In [I4/mmm], (101) surface, body-centred tetragonal structure, 16.3 Å slab, relaxed in the 1×1 cell, cut between atomic planes 2.72 Å apart / r2SCAN (remark: in r2SCAN the structure is unstable, or nearly so, even before it's strained) / workfunction 3.95 eV [measured: In (tetragonal, I4/mmm): work function = 4.12 eV]
diamond (carbon), Sn_C, lowest-energy configuration for each charge state / HSE06 / isotropic elastic dipole in charge state 0 (positive for lattice expansion) 48.5 eV
cobalt monosilicide (CoSi) [No. 198], V_Si–F complex, F coordination: 6 Co + 3 Si / r2SCAN / q_Bader(F) -0.72 e / QTAIM atomic basin volume of F 8.6 Å^3
dissociative electron attachment to gas-phase AlH2(NCO) yielding AlH(NCO)⁻ + H / B2GP-PLYP-D3(BJ)//ωB97X-D3(BJ) (remark: not checked against measurements) / reaction threshold energy from thermochemistry at 0 K 1.99 eV
Pd5HgSe [No. 123], at the r2SCAN equilibrium geometry / HSE06 / average Fermi velocity 5.84 ×10⁵ m/s
bare (0001)-oriented α-Al2O3 substrate, ordered monolayer of the carboxylic acid C3H6O2 (R-COOH → RCOO* + H*, R = ethyl, H* on a surface anion), molecules packed at 2.56 per nm², 1 to a cell / rev-vdW-DF2 (remark: this kind of calculation missed its lab check) / adlayer thickness from the outermost atom of the uncoated surface to that of the adsorbates, disregarding hydrogen 4.9 angstrom
wurtzite aluminum nitride, C_Al, charge +2, spin 1/2, about Cs symmetry, nucleus: N with 4 Al at 1.87 to 1.91 Å, 2.89 Å from the atom with the most spin, mean of 2 alike / DD-PBE0 on HSE06 geometries / ¹⁴N isotropic hyperfine coupling constant 3.52 MHz / axial part b of the ¹⁴N hyperfine interaction (A∥ = a_iso + 2b) 2.27 MHz / ¹⁴N nuclear quadrupole coupling constant 0.07 MHz / integrated spin magnetization in the atom's Voronoi volume 0.039 electrons
bare Co(0001), ordered monolayer of the alcohol C8H18O (R-OH → RO* + ½ H2, R = octyl), 5.44 molecules per nm², 2 per cell / rev-vdW-DF2 / number of gauche dihedrals in the tail chains 0 per cell / mean molecule–substrate bond count 3 per molecule / mean bonding distance between oxygen in the molecule and cobalt in the surface 2.01 angstrom
bare molybdenum(110), reaction Mo(NtBu)2(NMe2)2 → Mo(NtBu)2(NMe2)* + NMe2* (Mo(NtBu)2(NMe2)2 = bis(tert-butylimido)bis(dimethylamido)molybdenum) at a full inhibitor layer of ethanol (bound by EtOH → C2H5O* + ½ H2; 5.9 per nm²), less one molecule per cell,, 10 Pa gas pressure, 1.54 nm² cell / transition-state theory on rev-vdW-DF2//r2SCAN+rVV10 (remark: not checked against measurements; a lower path may exist; a product has no bond to the surface, and might desorb; from a constrained structure, not a true saddle; the inhibitors move aside, over an unknown barrier; the product can fall back, so it assumes a further step that takes 1 s; the reference layer relaxed to a lower form; with estimated vibrations) / log10 of the net rate per site in s⁻¹ at 150 °C, ignoring competing reactions -28.9 / log10 of the net rate per site in s⁻¹ at 250 °C, ignoring competing reactions -24.8 / log10 of the net rate per site in s⁻¹ at 350 °C, ignoring competing reactions -22.2
amorphous SiO2 with 4.1 OH per nm², reaction O-H* + HfCp(OMe)3 → O-Hf(C5H5)(OMe)2* + MeOH (HfCp(OMe)3 = (cyclopentadienyl)trimethoxohafnium) at a full inhibitor layer of (dimethylamino)trimethylsilane (bound by SiMe3(NMe2) + H* → SiC3H9* + C2H7N; 2.8 per nm²), less one molecule per cell,, 1.45 nm² cell, gas at 10 Pa / transition-state theory on r2SCAN+rVV10 (remark: not checked against measurements; one patch of a glass that a learned potential made; the slab has a lower form; with estimated vibrations) / Ea(from adsorbed state, 250 °C) in the Arrhenius rate law 0.01 eV / log₁₀ of the Arrhenius prefactor for the surface reaction starting from the adsorbed state, in s⁻¹, at 250 °C 9.3 / decadic logarithm of the rate coefficient in s⁻¹ for reaction out of the adsorbed state at 250 °C 9.2 / log kb (base 10, backward reaction, s⁻¹) at 250 °C 8.0 / kB T² d ln k_des/dT for the gaseous product at 250 °C 0.55 eV / log10 of the prefactor of desorption of the gaseous product in s⁻¹ at 250 °C 16.9
the reaction SiCH3* → CH3* + Si* on Si-terminated tetragonal WSi2(112) / r2SCAN+rVV10//rev-vdW-DF2 (remark: not checked against measurements) / surface reaction energy ΔE, each adsorbate in its own cell -0.38 eV
dissociation of Ta(cyclo[CCHCHCHCH])(CO)4* into Ta(CO)4* and cyclo[CCHCHCHCH]* on the Al-terminated Al3Ta(110) surface / RPBE//rev-vdW-DF2 / ETS − EIS, with the adsorbed reactant as initial state 0.15 eV